{"formula": "Zr6CO", "sg": "R32", "xc": "r²SCAN", "γ (most stable face and termination) [J m-2]": 1.59, "WF of the most easily formed facet in its most stable termination [eV]": 3.72}
{"formula": "SrHf3N4", "sg": "R-3m, #166", "xc": "r²SCAN", "γ (most stable face and termination) [J m-2]": 1.10, "WF of the most easily formed facet in its most stable termination [eV]": 3.22}
{"formula": "KLa7Pt2Rh2Te6", "sg": "P-3m1", "xc": "r²SCAN+rVV10", "γ (most stable face and termination) [J m-2]": 0.54, "WF of the most easily formed facet in its most stable termination [eV]": 1.26}
{"formula": "La2YThN4", "sg": "Imma, #74", "xc": "r²SCAN", "γ (most stable face and termination) [J m-2]": 0.87, "WF of the most easily formed facet in its most stable termination [eV]": 1.44}
{"formula": "Hf3Be5Si", "sg": "P-6m2", "case": "element: Si", "xc": "r²SCAN", "γ (most stable face and termination) [J m-2]": 2.23, "WF of the most easily formed facet in its most stable termination [eV]": 3.31, "top-view Si coverage of the most stable facet [%]": 0.00}
{"formula": "Ti4Nb2SnB10S2", "sg": "P-6m2, #187", "xc": "r²SCAN", "γ (most stable face and termination) [J m-2]": 0.47, "WF of the most easily formed facet in its most stable termination [eV]": 5.59}
{"formula": "BaSc8Sn2Te8", "sg": "P2/m, #10", "xc": "r²SCAN", "γ (most stable face and termination) [J m-2]": 0.42, "WF of the most easily formed facet in its most stable termination [eV]": 1.24}
{"formula": "Ba2La2Sb3", "sg": "I213, #199", "xc": "r²SCAN+rVV10", "γ (most stable face and termination) [J m-2]": 0.58, "WF of the most easily formed facet in its most stable termination [eV]": 2.19}
{"formula": "V10FeAl", "sg": "P-3m1, #164", "case": "element: Al", "xc": "r²SCAN", "γ (most stable face and termination) [J m-2]": 2.38}
{"formula": "Pd9Zn9Si2", "sg": "I4mm, #107", "xc": "r²SCAN", "γ (most stable face and termination) [J m-2]": 1.32, "WF of the most easily formed facet in its most stable termination [eV]": 4.58, "top-view Si coverage of the most stable facet [%]": 12}
{"formula": "Ta2Se3", "sg": "P21/m", "xc": "r²SCAN", "γ (most stable face and termination) [J m-2]": 0.13, "WF of the most easily formed facet in its most stable termination [eV]": 4.58}
{"formula": "Ba10La2Cu3O6N6", "sg": "C2/m, #12", "xc": "r²SCAN", "γ (most stable face and termination) [J m-2]": 0.30}
{"formula": "KTi3C2O2", "sg": "R-3m, #166", "xc": "r²SCAN", "γ (most stable face and termination) [J m-2]": 0.57, "WF of the most easily formed facet in its most stable termination [eV]": 2.62}
{"formula": "Ba3Ta3O10", "sg": "C2/m, #12", "xc": "r²SCAN", "γ (most stable face and termination) [J m-2]": 0.36}
{"formula": "SrLa2Y9Zn2S10", "sg": "P4/nmm, #129", "xc": "r²SCAN", "γ (most stable face and termination) [J m-2]": 0.52, "WF of the most easily formed facet in its most stable termination [eV]": 1.77}
{"formula": "BaNiGeO", "sg": "P4/nmm, #129", "xc": "r²SCAN+rVV10", "γ (most stable face and termination) [J m-2]": 0.60, "WF of the most easily formed facet in its most stable termination [eV]": 1.30}
{"formula": "Hf5NbC5", "sg": "C2/m", "xc": "r²SCAN", "γ (most stable face and termination) [J m-2]": 1.73, "WF of the most easily formed facet in its most stable termination [eV]": 3.38}
{"formula": "Sc8ZrN9", "sg": "I4/mmm, #139", "xc": "r²SCAN", "γ (most stable face and termination) [J m-2]": 1.41}
{"formula": "KLa3Pd2Te3", "sg": "P-3m1, #164", "xc": "r²SCAN+rVV10", "γ (most stable face and termination) [J m-2]": 0.52}
{"formula": "BaThSc2OsGeN", "sg": "P4/nmm", "xc": "r²SCAN", "γ (most stable face and termination) [J m-2]": 0.21, "WF of the most easily formed facet in its most stable termination [eV]": 1.74}
{"formula": "MgZr3N4", "sg": "Pm-3m", "xc": "r²SCAN", "γ (most stable face and termination) [J m-2]": 1.53}
{"formula": "Sr3Mg2RuO3", "sg": "P4/nmm, #129", "xc": "r²SCAN+rVV10", "γ (most stable face and termination) [J m-2]": 0.73}
{"formula": "Ti3P-type Ta3Si", "xc": "r²SCAN", "γ (most stable face and termination) [J m-2]": 2.43, "top-view Si coverage of the most stable facet [%]": 33}
{"formula": "Mo6RhGa", "sg": "Pm-3, #200", "case": "element: Rh", "xc": "r²SCAN", "γ (most stable face and termination) [J m-2]": 2.16, "WF of the most easily formed facet in its most stable termination [eV]": 4.69}
{"formula": "Sc3As", "sg": "Pnma, #62", "xc": "r²SCAN", "γ (most stable face and termination) [J m-2]": 1.25}
{"formula": "Ba4Nb12O19", "sg": "I4/mmm, #139", "xc": "r²SCAN", "γ (most stable face and termination) [J m-2]": 0.61, "WF of the most easily formed facet in its most stable termination [eV]": 1.10}
{"formula": "YFe11Si", "sg": "P4/nmm", "xc": "r²SCAN", "γ (most stable face and termination) [J m-2]": 0.75, "WF of the most easily formed facet in its most stable termination [eV]": 2.51}
{"formula": "YO", "sg": "R-3m, #166", "xc": "r²SCAN", "γ (most stable face and termination) [J m-2]": 1.06, "WF of the most easily formed facet in its most stable termination [eV]": 3.68}
{"formula": "Ti19Ge4N16", "sg": "R-3m", "xc": "r²SCAN", "γ (most stable face and termination) [J m-2]": 1.02}
{"formula": "RbZr2OTeSe", "sg": "P4/mmm, #123", "xc": "r²SCAN+rVV10", "γ (most stable face and termination) [J m-2]": 0.35, "WF of the most easily formed facet in its most stable termination [eV]": 1.31}
{"formula": "CaHf2N3", "sg": "C2/m, #12", "xc": "r²SCAN", "γ (most stable face and termination) [J m-2]": 1.28, "WF of the most easily formed facet in its most stable termination [eV]": 1.68}
{"formula": "Sr2YS3", "sg": "P-3m1, #164", "xc": "r²SCAN+rVV10", "γ (most stable face and termination) [J m-2]": 0.67, "WF of the most easily formed facet in its most stable termination [eV]": 1.86}